## ordered TaW4.5Mo0.5 in I4/mmm, no. 139, neutral vacancy on the W sublattice (site 1 of 4), 24-atom cell
PBEsol results
electronic density of states near the Fermi level (within about 0.4 eV): 0.544 states/eV per atom